First-principles data

Ca2Mg10Al3Ga in C2 by r2SCAN (remark: doubtful: it relaxed to a cell whose proportions differ from the given one's by over 8%) => formation energy -0.09 eV per atom
B2 CoAl in Pm-3m, As substituting for Al, 25% As by PBEsol => density of states within about 0.4 eV of the Fermi level 0.495 states/eV per atom, spin polarisation near the Fermi level 7.36 %, net spin moment of the cell 2.294 μB, largest spin moment on one atom 0.602 μB
Li2H6SO3 in Amm2 by HSE06+D3 => calculated band gap 4.33 eV
MnWB4 in P21/m by LDA => net magnetic moment 0.00 μB per atom
orthorhombic Ca3InN3 in Cmcm, neutral nitrogen self-interstitial, supercell of 28 atoms by PBEsol => net spin moment of the cell 1 μB
Pt6Al8Si in R-3 by HSE06 => density of states within about 0.4 eV of the Fermi level 0.147 states/eV per atom
Zr2TiTe6 in C2/m by rMS-RPBEl => calculated band gap 0.00 eV
trigonal Ba3Fe2InO9 in P-3m1 by r2SCAN (remark: doubtful) => spin polarisation near the Fermi level 52.50 %